Q: What does r²SCAN give for H1 Na1 Pd3 [Amm2]?
A: The atomic volume is 13.2 Å^3/atom.